1. Nd3KTe8 [P2_1/c]: hybrid DFT (HSE06) (remark: 4f levels left out) theoretical E_g^dir 0.92 eV, theoretical band gap with SOC 0.66 eV, theoretical direct band gap with SOC 0.68 eV